Computed values

According to HSE06 hybrid DFT, In2GaPuI6 (R3, no. 146) has a theoretical electronic band gap of 1.95 eV.

At the r2SCAN meta-GGA level, Na3Ho3HfS8 (R-3m, no. 166) (remark: 4f levels left out) shows an E_hull of 0.0 meV per atom, a calculated density of 4.74 g cm⁻³ and an energy of formation including the spin-orbit interaction of -2.077 eV/atom.

At the r2SCAN meta-GGA level, KZnGaF6 (Imma, no. 74) shows a Vzz(K) of -0.51 ×10²¹ V/m², a potassium electric field gradient (EFG) asymmetry parameter of 0.43, a modulus of the potassium nuclear quadrupole coupling e²Qq/h of 0.749 MHz, a highest NQR transition frequency for K of 0.386 MHz, a Vzz(Zn) of -4.27 ×10²¹ V/m² and a zinc electric field gradient (EFG) asymmetry parameter of 0.53.

At the r2SCAN meta-GGA level, CuSbSe (Pnma, no. 62) shows a nearest-neighbour bond length d(Cu–Se) of 2.41 Å and a nearest-neighbour bond length d(Cu–Sb) of 2.57 Å.

At the r2SCAN meta-GGA level, Zr3Ir2CuGa2Al (Amm2, no. 38) (remark: metallic, and in good metals electrons carry most of the heat) shows a B/G of 2.11, a longitudinal sound velocity vL of 5.23 km s⁻¹, a transverse elastic wave velocity vt of 2.82 km s⁻¹, a Debye sound velocity vD of 3.14 km s⁻¹, a Debye temperature θD of 364 K and a κ_min of 0.92 W/mK.

At the r2SCAN meta-GGA level, BaScCo4P4 (P4/mmm, no. 123) shows a 3p orbital population per P atom (occupied states) of 3.9 and an EF-referenced center of mass of the occupied P 3p partial DOS of -4.78 eV.

At the r2SCAN+U+rVV10 level, K3Mn2I8 (R-3m, no. 166) shows a volume magnetization μ0M of 0.19 T and a spin polarization ratio at the Fermi level of 100 %.

At the r2SCAN meta-GGA level, LaMg3As3 (Pnma, no. 62) shows a nearest-neighbour bond length d(Mg–As) of 2.58 Å and a nearest-neighbour bond length d(La–As) of 3.10 Å.

According to r2SCAN+rVV10, Ba4GeSiS8 (Pmc21) has an effective mass of electrons of 0.80 m_0.

At the r2SCAN meta-GGA level, VWMo2 (P4/mmm, no. 123) shows a σ_abs/V for a small spherical nanoparticle in water at λ = 400–700 nm of 10 μm²/μm³ and a σ_abs/V for a small spherical nanoparticle in water at λ = 700–1350 nm of 4.0 μm²/μm³.

According to r2SCAN+rVV10, La2CuSb4 (P-4m2, no. 115) has a position of the reflectivity dip of 440 nm and a reflectivity at the dip of 39 %.

According to r2SCAN+rVV10, C19H21NO3 (P1, no. 1) has an electron m* at 7° relative to the a axis of 2.8 m_0, an effective mass mn* for electrons 19° away from [01−1] of 21 m_0 and an electron effective mass at 18° from c* of 37 m_0.

According to r2SCAN meta-GGA, ZrCu2 (Cmcm, no. 63) has a ΔEf of -0.12 eV/atom.

At the r2SCAN meta-GGA level, HfZrSbP (P63mc) shows an unscreened Drude plasma energy of 2.55 eV, a minimum unscreened ħω_p over polarizations of 2.31 eV, a lowest plasmon energy ħω_pl of 18.43 eV, a solar absorptance αs (opaque) of 48 %, a visible light transmittance of a 10 nm film of 29 % and a hyperbolic bandwidth of 0.00 eV.

At the r2SCAN meta-GGA level, Co2NiPtAl4 (R-3m, no. 166) shows a σ_abs/V for a small spherical nanoparticle in water at λ = 400–700 nm of 16 μm²/μm³ and a σ_abs/V for a small spherical nanoparticle in water at λ = 700–1350 nm of 11 μm²/μm³.

At the HSE06 hybrid DFT level, MnIn2Se2S2 (R3m) shows a theoretical lowest direct bandgap of 0.59 eV.